DFT results

When gaseous SeF3 (name: selenium trifluoride) is calculated with r2SCAN-D4//ωB97X-D3(BJ) (remark: not checked against measurements), the vertical ionization energy is 11.01 eV, the adiabatic ionization energy is 8.89 eV, the vertical electron affinity is 2.34 eV and the anion vertical detachment energy is 3.20 eV.

When gaseous SbMe2(NHMe) (name: dimethyl(methylamido)antimony) is calculated with ωB97M-V//ωB97X-D3(BJ) (remark: not checked against measurements), the vertical ionization energy is 8.36 eV and the adiabatic ionization energy is 7.58 eV.

When gaseous OsS (name: osmium monosulfide) is calculated with r2SCAN-D4//ωB97X-D3(BJ) (remark: not checked against measurements), the vertical ionization energy is 8.05 eV.

We ran r2SCAN-D4//ωB97X-D3(BJ) on gaseous Ge(OEt)2 (name: diethoxogermanium) (remark: not checked against measurements) and found that its vertical ionization energy is 9.15 eV, its adiabatic ionization energy (the cation is rearranged) is 8.44 eV, its adiabatic electron affinity is 0.38 eV and its anion vertical detachment energy is 0.94 eV.

We ran ωB97M-V//ωB97X-D3(BJ) on gaseous GeMe3(NH2) (name: aminotrimethylgermane) (remark: not checked against measurements) and found that its vertical ionization energy is 9.10 eV and its adiabatic ionization energy is 8.42 eV.

When gaseous TiCp(OMe)3 (name: (cyclopentadienyl)trimethoxotitanium) is calculated with PBE0-D3(BJ)//ωB97X-D3(BJ) (remark: not checked against measurements), the vertical ionization energy is 8.37 eV, the adiabatic ionization energy is 7.84 eV, the adiabatic electron affinity is 0.49 eV and the anion vertical detachment energy is 1.14 eV.

When gaseous Si(CF3)F (name: fluoro(trifluoromethyl)silicon) is calculated with B2GP-PLYP-D3(BJ)//ωB97X-D3(BJ) (remark: not checked against measurements), the vertical ionization energy is 10.27 eV, the adiabatic ionization energy is 9.70 eV, the vertical electron affinity is 1.18 eV and the anion vertical detachment energy is 1.54 eV.

When gaseous WClBr3 (name: tribromochlorotungsten) is calculated with ωB97M-V//ωB97X-D3(BJ) (remark: not checked against measurements), the vertical ionization energy is 8.25 eV, the adiabatic ionization energy is 8.05 eV, the vertical electron affinity is 1.85 eV, the adiabatic electron affinity is 2.43 eV and the anion vertical detachment energy is 2.97 eV.

When gaseous Ta(NMe2)4 (name: tetrakis(dimethylamido)tantalum) is calculated with r2SCAN-D4//ωB97X-D3(BJ) (remark: not checked against measurements), the vertical ionization energy is 4.93 eV and the adiabatic ionization energy is 4.18 eV.

When gaseous TiMeF (name: fluoro(methyl)titanium) is calculated with CCSD(T)//ωB97X-D3(BJ) (remark: not checked against measurements), the vertical ionization energy is 7.45 eV and the adiabatic ionization energy is 7.25 eV.

We ran r2SCAN-D4//ωB97X-D3(BJ) on gaseous TiF3(NH3) (name: amminetrifluorotitanium) (remark: not checked against measurements) and found that its vertical ionization energy is 7.32 eV, its adiabatic ionization energy is 6.73 eV and its vertical electron affinity is 0.20 eV.

When gaseous SiF(NHMe) (name: fluoro(methylamido)silicon) is calculated with r2SCAN-D4//ωB97X-D3(BJ) (remark: not checked against measurements), the vertical ionization energy is 9.20 eV and the adiabatic ionization energy is 8.78 eV.

We ran ωB97M-V//ωB97X-D3(BJ) on gaseous OsH (name: osmium monohydride) (remark: not checked against measurements) and found that its vertical ionization energy is 8.34 eV, its adiabatic ionization energy is 8.34 eV and its vertical electron affinity is 0.74 eV.

We ran PBE0-D3(BJ)//ωB97X-D3(BJ) on gaseous WCl3(OH) (name: trichloro(hydroxo)tungsten) (remark: not checked against measurements) and found that its vertical ionization energy is 8.05 eV, its adiabatic ionization energy is 7.62 eV, its vertical electron affinity is 1.11 eV, its adiabatic electron affinity is 2.00 eV and its anion vertical detachment energy is 2.92 eV.

When gaseous SiMe3(SMe) (name: (methanethiolato)trimethylsilane) is calculated with r2SCAN-D4//ωB97X-D3(BJ) (remark: not checked against measurements), the vertical ionization energy is 8.39 eV and the adiabatic ionization energy is 8.15 eV.

We ran PBE0-D3(BJ)//ωB97X-D3(BJ) on gaseous RhI(CO)2 (name: dicarbonyliodorhodium) (remark: not checked against measurements) and found that its vertical ionization energy is 8.81 eV, its adiabatic ionization energy is 8.76 eV and its adiabatic electron affinity is 2.40 eV.

We ran PBE0-D3(BJ)//ωB97X-D3(BJ) on gaseous Pd(allyl)(OH) (name: (allyl)(hydroxo)palladium) (remark: not checked against measurements) and found that its vertical ionization energy is 8.35 eV, its adiabatic ionization energy is 8.17 eV, its vertical electron affinity is 0.44 eV, its adiabatic electron affinity is 0.95 eV and its anion vertical detachment energy is 1.30 eV.

When gaseous Mg(vinyl)Cl (name: chloro(vinyl)magnesium) is calculated with PBE0-D3(BJ)//ωB97X-D3(BJ) (remark: not checked against measurements), the vertical ionization energy is 9.76 eV, the adiabatic ionization energy is 8.88 eV, the adiabatic electron affinity is 0.73 eV and the anion vertical detachment energy is 1.39 eV.

When gaseous MoCl4(NEtMe) (name: tetrachloro(ethylmethylamido)molybdenum) is calculated with PBE0-D3(BJ)//ωB97X-D3(BJ) (remark: not checked against measurements), the vertical ionization energy is 8.28 eV, the vertical electron affinity is 2.76 eV, the adiabatic electron affinity is 3.43 eV and the anion vertical detachment energy is 3.61 eV.

When gaseous SnCl2(OMe) (name: dichloro(methoxo)tin) is calculated with PBE0-D3(BJ)//ωB97X-D3(BJ) (remark: not checked against measurements), the vertical ionization energy is 9.16 eV, the adiabatic ionization energy is 8.35 eV, the vertical electron affinity is 2.87 eV, the adiabatic electron affinity is 3.70 eV and the anion vertical detachment energy is 4.24 eV.

When gaseous B(SiH3) (name: (silyl)boron) is calculated with ωB97M-V//ωB97X-D3(BJ) (remark: not checked against measurements; a structure keeps a stray imaginary mode), the vertical ionization energy is 8.45 eV, the adiabatic ionization energy is 8.23 eV, the vertical electron affinity is 0.73 eV and the adiabatic electron affinity is 0.91 eV.

When gaseous InMe2I (name: iododimethylindium) is calculated with r2SCAN-D4//ωB97X-D3(BJ) (remark: not checked against measurements), the vertical ionization energy is 8.58 eV, the adiabatic ionization energy is 8.44 eV and the adiabatic electron affinity is 1.07 eV.

We ran B2GP-PLYP-D3(BJ)//ωB97X-D3(BJ) on gaseous AuCl(CO) (name: carbonylchlorogold) (remark: not checked against measurements) and found that its vertical ionization energy is 10.42 eV, its adiabatic ionization energy is 10.41 eV, its vertical electron affinity is 0.40 eV, its adiabatic electron affinity is 0.76 eV and its anion vertical detachment energy is 1.79 eV.

We ran CCSD(T)//ωB97X-D3(BJ) on gaseous SiMe2(NH2)2 (name: diaminodimethylsilane) (remark: not checked against measurements) and found that its vertical ionization energy is 9.35 eV and its adiabatic ionization energy is 8.60 eV.